rev-vdW-DF2//r2SCAN+rVV10 predicts that the reaction Si(OH)(OtBu)3 → C12H27O4Si* + H* (by O-H scission; Si(OH)(OtBu)3 = tris(tert-butoxy)(hydroxy)silane) at a full inhibitor layer of butanethiol (bound by BuSH → C4H9S* + ½ H2; 6.1 per nm²) on pristine Cu(111) (lateral cell area: 1.48 nm²) (remark: not checked against measurements; a structure isn't fully relaxed; a surface atom is drawn up, over an unknown barrier; an inhibitor lifts off the surface, over an unknown barrier; from a constrained structure, not a true saddle; includes a rearrangement of the surface) has an E_TS relative to the separated reactants of 3.83 eV, an activation barrier from the adsorbed state of 4.35 eV and a change in transition-state energy on inhibition, inhibited minus uninhibited, most favourable site on each surface of 3.80 eV.
optB88-vdW//r2SCAN+rVV10 gives the reaction MoO2Cl2 → MoO2Cl* + Cl* at a full inhibitor layer of iodoethane (bound by EtI → C2H5* + I*; 1.7 per nm²), less one molecule per cell, on bare TiN(100) slab (lateral cell area: 1.78 nm²) (remark: not checked against measurements; an unconfirmed saddle; its electronic state is in doubt) an E_TS relative to the separated reactants of -2.87 eV, an activation barrier from the adsorbed state of 1.23 eV and a change in transition-state energy on inhibition, inhibited minus uninhibited, most favourable site on each surface of 0.61 eV.